optB88-vdW run on MoPd [Pm-3m] finished: density of states N(E) averaged over approximately EF ± 0.2 eV = 1.736 states/eV per atom, mean Fermi velocity ⟨vF⟩ = 3.375 10⁵ m/s
mBEEF run on Zr4TiO5 [C2/m] finished: density of states N(E) averaged over approximately EF ± 0.2 eV = 0.193 states/eV per atom
HSE06 run on MnRh2In [P4/mmm], -2% biaxial strain parallel to (001) finished: density of states N(E) averaged over approximately EF ± 0.2 eV = 0.189 states/eV per atom, spin polarization near the Fermi level = -12.52 %, largest on-site spin moment = 4.281 Bohr magnetons, energy relative to the unstrained structure = 10.49 meV atom⁻¹, average in-plane stress (σxx + σyy)/2 (tensile > 0) = -5.461 GPa
r2SCAN run on CeIrAl4Ga2 [P4/mmm], sheared by +2.25% between the [110] and [001] axes finished: density of states N(E) averaged over approximately EF ± 0.2 eV = 0.709 states/eV per atom, energy relative to the unstrained structure = 2.015 meV atom⁻¹, shearing stress (τ) = 1.569 GPa
OFR2 run on Y4PdAu2Zn [R-3m] finished: density of states N(E) averaged over approximately EF ± 0.2 eV = 0.576 states/eV per atom
PBEsol run on Lu4Sb3Se [Pmm2] finished: density of states N(E) averaged over approximately EF ± 0.2 eV = 0.325 states/eV per atom
r2SCAN run on V4ZnC2As [P-6m2] finished: density of states N(E) averaged over approximately EF ± 0.2 eV = 0.517 states/eV per atom
r2SCAN run on Hf4TiAl3 [Fmmm], +4.5% biaxial strain parallel to (001) finished: density of states N(E) averaged over approximately EF ± 0.2 eV = 0.935 states/eV per atom, average in-plane stress (σxx + σyy)/2 (tensile > 0) = 6.963 GPa
rVV10 run on Fe3CoPd2 [C2/m] finished: density of states N(E) averaged over approximately EF ± 0.2 eV = 0.817 states/eV per atom, spin polarization near the Fermi level = -60.67 %, largest on-site spin moment = 2.764 Bohr magnetons
LDA run on Sn3S5Se [P3m1] finished: density of states N(E) averaged over approximately EF ± 0.2 eV = 0.088 states/eV per atom
BEEF-vdW run on HfTaV2C4 [C2/m], +4.5% [100] uniaxial strain, lateral dimensions fixed (remark: doubtful: the average over energy may be far from the value at the Fermi level itself, and can even change the other way) finished: density of states N(E) averaged over approximately EF ± 0.2 eV = 0.433 states/eV per atom
HSE06+D3(BJ) run on InNbS3 [P21/m] finished: density of states N(E) averaged over approximately EF ± 0.2 eV = 0.145 states/eV per atom
TM run on Ca2Ir3As4 [P4mm], +1.5% [001] uniaxial strain, lateral dimensions fixed (remark: doubtful) finished: density of states N(E) averaged over approximately EF ± 0.2 eV = 0.407 states/eV per atom
r2SCAN run on Ni2Ag2In5Bi [P3m1], +1.5% biaxial strain parallel to (0001) (remark: doubtful) finished: density of states N(E) averaged over approximately EF ± 0.2 eV = 0.447 states/eV per atom
vdW-DF run on HfReSe3Te [P3m1] finished: density of states N(E) averaged over approximately EF ± 0.2 eV = 0.589 states/eV per atom, spin polarization near the Fermi level = 57.38 %, largest on-site spin moment = 0.952 Bohr magnetons
AM05 run on ZnSe (zinc selenide) [Fm-3m], under 4 GPa pressure finished: density of states N(E) averaged over approximately EF ± 0.2 eV = 0.342 states/eV per atom, mean Fermi velocity ⟨vF⟩ = 4.982 10⁵ m/s